Computed values

Q: What does ωB97M-V//ωB97X-D3(BJ) give for Ti(CH3)Cl3 + CH3CH(CH3)OH → Ti(CH3CH(CH3)O)(CH3)Cl2 + HCl (protonolysis, gas phase)?
A: The Eckart tunneling factor at the highest transition state (100 °C) is 1.3, the Eckart tunneling factor at the highest transition state (200 °C) is 1.2, the Eckart tunneling factor at the highest transition state (300 °C) is 1.1 and the Eckart tunneling factor at the highest transition state (400 °C) is 1.1.

Task: estimate the r²SCAN result for a Zn atom (bonded to 4 O at 1.94 to 2.04 Å) (the lower in coupling of 2 such) in amorphous In-Zn-O with In:Zn = 1:5 (no defects, quench #3) (remark: such values missed their lab check; a learned potential made the glass).
Answer: quadrupole coupling C_Q of ⁶⁷Zn 10.5 MHz and field-gradient asymmetry η 0.57

Q: What does HISS give for a near-interface hydrogen interstitial in a-Al2O3/ML-MoS2 (0.4 Å into the monolayer MoS2 from interface 2, bonded to 1 S at charge +1, bonded to 1 S at charge -1, Fermi level at the VBM of monolayer MoS2, against H2 molecules) (remark: one site in one model; not checked against measurements)?
A: The formation energy (charge +1) is -0.17 eV, the formation energy (charge 0) is 1.38 eV and the formation energy (charge -1) is 3.27 eV.

Q: What does rev-vdW-DF2 give for Al(CH3)Cp adsorbed on Al/Cu-terminated η2-CuAl(001) (axes b < c < a) (remark: this method missed its lab check)?
A: The formation energy (against Al(s), CH4(g) and H2(g)) is 5.41 eV.